Simulation summary

AgCuZn4 [C2/m, No. 12] was studied in optB86b-vdW, where its calculated VBM–CBM gap equals 0.00 eV.
Within DFT-PBEsol, CrFe4Rh [F-43m, No. 216] (biaxially strained by +2.25% in the (001) plane) (remark: doubtful) is found to have a calculated VBM–CBM gap of 0.00 eV.
Within DFT-r2SCAN, NaLi2MoO4 [P-42c, No. 112] is found to have a calculated VBM–CBM gap of 0.89 eV.
PbBPO5 [P3121] was studied in MS-B86bl, where its calculated VBM–CBM gap equals 4.62 eV.
S [P21/c, No. 14] (uniaxial strain ∥ [001]: -1.2%) was studied in r2SCAN+D3(BJ), where its calculated VBM–CBM gap equals 2.41 eV. Experimentally, unstrained S (Fddd) has a band gap of 2.65 eV (298 K).
LiCd2GaTe4 [I-4] was studied in PBEsol+SOC, where its calculated VBM–CBM gap equals 0.73 eV.
Within DFT-PBEsol, Mg2In3MnS8 [R-3m] (at 1.5 GPa) is found to have a calculated VBM–CBM gap of 0.00 eV.
PbSn2S3 [P-3m1] (-0.75% uniaxial strain along [1-100]) was studied in DFT-HSE06, where its calculated VBM–CBM gap equals 0.00 eV.